Simulation summary

## MgSeO₃ (Pnma)
r²SCAN+SOC results
SOC-induced valence-band spin splitting: 0.00 meV
VB spin-splitting coefficient α: 0.00 eV Å
spin splitting of the conduction band: 0.00 meV
spin-splitting parameter α of the conduction band: 0.00 eV Å

## CaAl₂ (Imma)
r2SCAN results
electronic DOS at the Fermi energy: 0.31 per eV per atom

## ZnMnO₂ (I4̄2d)
r²SCAN+U shifted to the HSE06 gap results
calculated absorption edge offset above Eg: 0.04 eV
threshold energy for direct absorption of 10 per micrometer: 4.51 eV
α at 589 nm (direct transitions only): 0.00 per μm
ideal solar cell efficiency for a 0.5 μm thick absorber with direct absorption only: 18.3 %

## CuC₅O₂N₂H₃Br (Pmc2₁)
r²SCAN+rVV10 results
intraband plasma frequency: 1.45 eV
√⟨v_F²⟩: 2.91 ×10⁵ m/s
interconnect figure of merit ρλ: 68.6 ×10⁻¹⁶ Ω m²
minimum plasma frequency: 0.09 eV
ωp,max: 1.90 eV
best-axis ρλ: 41.3 ×10⁻¹⁶ Ω m²

## La₄Ni₂N (C2/m)
r2SCAN results
remark: metallic, and in good metals electrons carry most of the heat
Pugh's ratio B/G: 2.88
longitudinal speed of sound: 3.31 km s⁻¹
transverse elastic wave velocity vt: 1.61 km s⁻¹
average elastic wave velocity vm: 1.81 km s⁻¹
Debye temperature: 188 K
minimum phonon thermal conductivity: 0.44 W/(m K)

## Ni₈Sb (I4/mmm)
r2SCAN results
intraband plasma frequency: 4.58 eV
√⟨v_F²⟩: 2.94 ×10⁵ m/s
interconnect figure of merit ρλ: 8.47 ×10⁻¹⁶ Ω m²
minimum plasma frequency: 4.53 eV
ωp,max: 4.68 eV
best-axis ρλ: 7.73 ×10⁻¹⁶ Ω m²

## Ba2AgAu4Ga3 (P-4m2)
r2SCAN results
width of the hyperbolic region: 0.00 eV
average interband ε₂ between 800 and 2500 nm: 34

## Cu₂Sb₂S₅ (C2/m)
r²SCAN+rVV10 results
reflectance at a wavelength of 450 nm: 36 %
reflectance at a wavelength of 550 nm: 32 %
reflectance at a wavelength of 633 nm: 30 %
reflectance at a wavelength of 650 nm: 30 %